At the SevenNet-0 (machine-learned potential) level, IrSbP (P21/c) (-1.5% biaxial strain in the (001) plane) shows an E_strained − E_unstrained of 3.941 meV/atom and an average in-plane stress (tensile positive) of -2.162 GPa.
According to N12, Ba4SeS2Te (Pmmm) (+1.5% uniaxial strain along [001], other dimensions held) has an E_strained − E_unstrained of 1.385 meV/atom and a uniaxial stress (tension positive) of 0.948 GPa.
According to GFN1-xTB (tight binding), Si5C (P3m1) (+1.6% biaxial strain in the (0001) plane) has an E_strained − E_unstrained of 4.821 meV/atom and an average in-plane stress (tensile positive) of 2.734 GPa.
At the PET-OMAD-S+D3(BJ) (machine-learned potential) level, GeSiC2 (P-6m2) (+1.5% uniaxial strain along [1-100], other dimensions held) shows an E_strained − E_unstrained of 4.534 meV/atom and a uniaxial stress (tension positive) of 6.935 GPa.
According to LDA, AuCuF6 (R-3) (+4.5% shear strain between [0001] and [11-20]) (remark: doubtful: it relaxed to a cell whose proportions differ from the given one's by over 8%) has an E_strained − E_unstrained of 2.575 meV/atom and a shear stress τ of 1.535 GPa.
At the SevenNet-l3i5 (machine-learned potential) level, LaSc5O9 (Cm) (-2.4% uniaxial strain along [010]) shows an E_strained − E_unstrained of 4.374 meV/atom and a uniaxial stress (tension positive) of -4.854 GPa.
At the PET-OMAD-S (machine-learned potential) level, Hg2ZnSeTe2 (Imm2) (-3.6% uniaxial strain along [100], other dimensions held) shows an E_strained − E_unstrained of 8.849 meV/atom and a uniaxial stress (tension positive) of -2.674 GPa.
According to PET-OMat-S (machine-learned potential), GeSi3C4 (P-4m2) (-1.5% uniaxial strain along [001]) has an E_strained − E_unstrained of 2.265 meV/atom and a uniaxial stress (tension positive) of -4.386 GPa.
According to PET-OMAD-S (machine-learned potential), V (vanadium metal) (Im-3m) (-0.75% uniaxial strain along [111]) has an E_strained − E_unstrained of -0.032 meV/atom and a uniaxial stress (tension positive) of 0.094 GPa.
At the optB88-vdW level, ZnO (zinc(II) oxide) (+1% uniaxial strain along [1-100], other dimensions held) shows an E_strained − E_unstrained of 0.743 meV/atom and a uniaxial stress (tension positive) of 1.856 GPa.
According to rVV10, In4Se3S (R3m) (+1% biaxial strain in the (0001) plane) has an E_strained − E_unstrained of 1.296 meV/atom and an average in-plane stress (tensile positive) of 0.689 GPa.
At the PET-OMat-S (machine-learned potential) level, CsK3AuCl3 (Pm-3m) (-1.5% biaxial strain in the (111) plane) shows an E_strained − E_unstrained of 1.062 meV/atom and an average in-plane stress (tensile positive) of -0.298 GPa.
At the rev-vdW-DF2 level, r-boron nitride (R3m) (-0.75% biaxial strain in the (0001) plane) shows an E_strained − E_unstrained of 3.526 meV/atom and an average in-plane stress (tensile positive) of -8.416 GPa.
According to r2SCAN, CuBiW2O8 (P1) (+1% biaxial strain in the (001) plane) has an E_strained − E_unstrained of 1.503 meV/atom and an average in-plane stress (tensile positive) of 1.801 GPa.
According to r2SCAN, CdZn2Te3 (Cc) (-1.5% biaxial strain in the (001) plane) has an E_strained − E_unstrained of 4.117 meV/atom and an average in-plane stress (tensile positive) of -1.465 GPa.
At the PBEsol level, PbO2 (lead(IV) oxide) (I41/amd) (-1.5% biaxial strain in the (100) plane) shows an E_strained − E_unstrained of 4.588 meV/atom, an average in-plane stress (tensile positive) of -3.155 GPa and a DOS near E_F (about ±0.2 eV) of 0.420 states/eV per atom.
According to PET-OMat-S (machine-learned potential), KInS (P21/m) (+3% biaxial strain in the (001) plane) has an E_strained − E_unstrained of 3.627 meV/atom and an average in-plane stress (tensile positive) of 0.590 GPa.
According to PET-OMat-S (machine-learned potential), In3Al2N4As (R3m) (-3% biaxial strain in the (10-10) plane, other dimensions held) has an E_strained − E_unstrained of 24.83 meV/atom and an average in-plane stress (tensile positive) of -8.826 GPa.
At the LDA level, Rb2TlI3 (Immm) (-1.5% biaxial strain in the (001) plane) shows an E_strained − E_unstrained of 1.666 meV/atom and an average in-plane stress (tensile positive) of -0.436 GPa.
At the SevenNet-l3i5 (machine-learned potential) level, CaCu2SiS4 (I-42m) (+1.6% uniaxial strain along [100], other dimensions held) shows an E_strained − E_unstrained of 1.530 meV/atom and a uniaxial stress (tension positive) of 1.531 GPa.
At the PBEsol level, Ge3Se4O2 (P1) (+2.4% biaxial strain in the (010) plane) shows an E_strained − E_unstrained of 5.241 meV/atom and an average in-plane stress (tensile positive) of 1.507 GPa.
According to PBEsol, SrThBr6 (R-3) (+2% biaxial strain in the (0001) plane, other dimensions held) has an E_strained − E_unstrained of 1.664 meV/atom and an average in-plane stress (tensile positive) of 0.321 GPa.
At the PBEsol level, Ga2Se2Te (I41md) (-3% uniaxial strain along [001]) shows an E_strained − E_unstrained of 3.015 meV/atom and a uniaxial stress (tension positive) of -1.155 GPa.
At the HISS level, Sn3Ge5 (P-4m2) (-1.5% biaxial strain in the (110) plane) shows an E_strained − E_unstrained of 4.665 meV/atom and an average in-plane stress (tensile positive) of -1.906 GPa.